DFT results

[LDA] cubic Cu-Ga compound Cu3Ga (Pm-3m, no. 221): electronic DOS in a window of about ±0.4 eV centered on the Fermi energy = 0.300 states/eV per atom
[HSE06+D3(BJ)] trigonal HfTaSnS6 (hafnium tantalum tin sulfide) (P3m1, no. 156), neutral vacant S site (site 5 of 6), 36-atom cell: electronic DOS in a window of about ±0.4 eV centered on the Fermi energy = 0.095 states/eV per atom
[GGA-PBEsol] tetragonal Zr-In-Sn compound Zr2InSn (P4/mmm, no. 123), Tl at the In position, 1 in 8: electronic DOS in a window of about ±0.4 eV centered on the Fermi energy = 0.561 states/eV per atom
[BEEF-vdW] gamma-titanium aluminide, As at the Al position, 1 in 16: electronic DOS in a window of about ±0.4 eV centered on the Fermi energy = 0.858 states/eV per atom
[rMS-RPBEl] tetragonal BaPd2P (barium palladium phosphide) (I41/amd, no. 141): electronic DOS in a window of about ±0.4 eV centered on the Fermi energy = 0.373 states/eV per atom
[LDA] rhombohedral Ba-Sr-Ca compound Ba4SrCa2 (R-3m, no. 166), Ta at the Ca position, 25% Ta: electronic DOS in a window of about ±0.4 eV centered on the Fermi energy = 1.679 states/eV per atom
[OFR2] monoclinic In3Ga5C6 (indium gallium carbide) (Pm, no. 6): electronic DOS in a window of about ±0.4 eV centered on the Fermi energy = 0.084 states/eV per atom
[TM] NbTi5C6 (P2/m): electronic DOS in a window of about ±0.4 eV centered on the Fermi energy = 0.213 states/eV per atom
[GGA-PBEsol] PdAl2 (Fm-3m), Mo substituting for Al, 1 in 32: electronic DOS in a window of about ±0.4 eV centered on the Fermi energy = 0.402 states/eV per atom
[LDA] monoclinic MnCoP6 (manganese cobalt phosphide) (C2/m, no. 12), neutral vacant P site (site 2 of 4), 32-atom cell: electronic DOS in a window of about ±0.4 eV centered on the Fermi energy = 0.461 states/eV per atom, spin polarization near the Fermi level = -54.14 %, total magnetic moment per cell = 6.742 μ_B, largest atomic spin magnetic moment = 2.270 μ_B
[LDA] L12 Ni3Fe: electronic DOS in a window of about ±0.4 eV centered on the Fermi energy = 0.997 states/eV per atom, spin polarization near the Fermi level = -57.63 %, largest atomic spin magnetic moment = 2.747 μ_B [measured: ordered moment = 2.97 μB (Cu3Au type (L1_2), for Fe, 298 K, neutron diffraction and magnetization)]
[GGA-PBEsol] MoNi2Al (P4/mmm): electronic DOS in a window of about ±0.4 eV centered on the Fermi energy = 0.754 states/eV per atom
[r2SCAN+rVV10] Ti2InN MAX phase, Fe at the Ti position, 1 in 16: electronic DOS in a window of about ±0.4 eV centered on the Fermi energy = 0.492 states/eV per atom, spin polarization near the Fermi level = -8.33 %, total magnetic moment per cell = 2.605 μ_B, largest atomic spin magnetic moment = 2.885 μ_B
[HISS] monoclinic SrCaPd2Ga4Si2 (C2, no. 5): electronic DOS in a window of about ±0.4 eV centered on the Fermi energy = 0.235 states/eV per atom, mixing energy relative to CaPdGa2Si and SrPdGa2Si in the Imm2 structure = 3.036 meV atom⁻¹
[GGA-PBEsol] monoclinic Ca-Ni-Al compound CaNi4Al8 (C2/m, no. 12), neutral H interstitial, 26-atom cell: electronic DOS in a window of about ±0.4 eV centered on the Fermi energy = 0.322 states/eV per atom
[HSE] orthorhombic Ba2ScPd4Sb3 (barium scandium palladium antimonide) (C222, no. 21), La at the Ba position, 1 in 6: electronic DOS in a window of about ±0.4 eV centered on the Fermi energy = 0.419 states/eV per atom
[r²SCAN] tetragonal La2Au4AgGe3 (lanthanum gold silver germanide) (P-4m2, no. 115), neutral Ge on the Au site (site 2 of 3), 30-atom cell: electronic DOS in a window of about ±0.4 eV centered on the Fermi energy = 0.379 states/eV per atom
[rVV10] tetragonal Hf3Te2 (hafnium telluride) (I4/mmm, no. 139), Ti at the Hf position (10-fold site), 3.7% Ti: electronic DOS in a window of about ±0.4 eV centered on the Fermi energy = 0.649 states/eV per atom
[HSE] tetragonal Pt-Cu-Al compound Pt2CuAl (I4/mmm, no. 139), neutral vacant Cu site, 32-atom cell: electronic DOS in a window of about ±0.4 eV centered on the Fermi energy = 0.220 states/eV per atom
[HISS] orthorhombic La-Pt-Ni-Pd compound La4PtNiPd2 (Pmm2, no. 25): electronic DOS in a window of about ±0.4 eV centered on the Fermi energy = 0.594 states/eV per atom, mixing energy relative to La4PtPd3 and La4PtNi3 in the Pmm2 structure = 5.953 meV atom⁻¹
[HSE] trigonal Y3AsTe2 (P-3m1, no. 164), neutral vacant As site, 54-atom cell: electronic DOS in a window of about ±0.4 eV centered on the Fermi energy = 0.424 states/eV per atom
[r2SCAN+rVV10] CrFe2AlC (P4/mmm), Mn substituting for Fe, 1 in 12: electronic DOS in a window of about ±0.4 eV centered on the Fermi energy = 0.654 states/eV per atom, spin polarization near the Fermi level = -33.65 %, total magnetic moment per cell = 36.28 μ_B, largest atomic spin magnetic moment = 2.810 μ_B
[HSE] hexagonal Sc10Sb3As3 (P-62m, no. 189), P at the As position, 1 in 6: electronic DOS in a window of about ±0.4 eV centered on the Fermi energy = 0.582 states/eV per atom
[r2SCAN+SOC] rhombohedral Zr5S8 (zirconium sulfide) (R-3m, no. 166) (remark: doubtful): electronic DOS in a window of about ±0.4 eV centered on the Fermi energy = 0.409 states/eV per atom
[r²SCAN] CuZn2Al (I4/mmm): electronic DOS in a window of about ±0.4 eV centered on the Fermi energy = 0.313 states/eV per atom
[HSE] cubic Ti-Al compound Ti7Al (Fm-3m, no. 225), neutral vacant Ti site (next to 12 Ti), 32-atom cell: electronic DOS in a window of about ±0.4 eV centered on the Fermi energy = 0.951 states/eV per atom
[HSE] orthorhombic Ta-Nb-Ru-Rh compound TaNbRu4Rh2 (Pmm2, no. 25), neutral vacant Ru site (site 4 of 4), 32-atom cell: electronic DOS in a window of about ±0.4 eV centered on the Fermi energy = 0.710 states/eV per atom
[LDA] PbSnSe3 (C2): electronic DOS in a window of about ±0.4 eV centered on the Fermi energy = 0.268 states/eV per atom
[HSEsol] monoclinic InGa4P2Sb3 (Cm, no. 8), Pb at the Ga position (next to 1 P and 3 Sb), 1 in 12: electronic DOS in a window of about ±0.4 eV centered on the Fermi energy = 0.104 states/eV per atom
[HISS+SOC] trigonal HfZrCN (P3m1, no. 156): electronic DOS in a window of about ±0.4 eV centered on the Fermi energy = 0.178 states/eV per atom
[GGA-PBEsol] rhombohedral Ti-Ta-Ru-Al compound Ti2TaRu4Al (R3m, no. 160), neutral vacant Ta site, 32-atom cell: electronic DOS in a window of about ±0.4 eV centered on the Fermi energy = 0.506 states/eV per atom
[r2SCAN+SOC] Ca2PdZn4Si3 (P-4m2): electronic DOS in a window of about ±0.4 eV centered on the Fermi energy = 0.291 states/eV per atom